CH2CHCO* + O* → CH2CCO* + OH* on Rh(111) by rev-vdW-DF2 (remark: this method missed its lab check) → energy barrier measured from the isolated adsorbed reactants 1.66 eV
CH2CH* + O* → C2H2* + OH* on Ir(211) by rev-vdW-DF2 (remark: this method missed its lab check) → energy barrier measured from the isolated adsorbed reactants 1.89 eV
C2H4* + O* → CH2CH* + OH* on Mo(111) by optB88-vdW//rev-vdW-DF2 (remark: the same calculation in rev-vdW-DF2 missed its lab check) → energy barrier measured from the isolated adsorbed reactants 1.17 eV
conversion of surface-bound AlH3Cl and RuCl3 into surface-bound RuHCl3 and AlH2Cl on Ru(0001) by r2SCAN+rVV10//rev-vdW-DF2 (remark: the same calculation in rev-vdW-DF2 missed its lab check; only an estimate, as no saddle converged) → energy barrier measured from the isolated adsorbed reactants 0.51 eV
the reaction SiH4* + Cl* → SiH3* + HCl* on Si-terminated C54-TiSi2(111) precovered with 10.3 Cl per nm², 1.36 nm² cell by optB88-vdW//rev-vdW-DF2 (remark: the same calculation in rev-vdW-DF2 missed its lab check on clean surfaces' barriers; the surface itself rearranges; the layer rearranges into a lower form than its reference; the layer has a lower arrangement that the search missed; the layer rearranges into a higher form than its reference, and a lower one may exist; may include a further rebuilding of the surface; a lower path may have been missed; only an estimate, as no saddle converged) → energy barrier measured from the isolated adsorbed reactants 2.34 eV
surface reaction Ti(N(CH3)2)2Cl2(ads) + AlCl2(ads) → Ti(N(CH3)2)2Cl(ads) + AlCl3(ads) on aluminum-terminated Al3Ti(110) by RPBE//rev-vdW-DF2 → energy barrier measured from the isolated adsorbed reactants 0.52 eV
reaction W(Cp)* + O* → W* + cyclo[CH(O)CHCHCHCH]* on W(110) by rev-vdW-DF2 (remark: this method missed its lab check; the saddle is only one stage's, and another may be higher; the barrier may be too low, as DFT didn't follow the whole path; DFT didn't follow the whole path) → energy barrier measured from the isolated adsorbed reactants 2.21 eV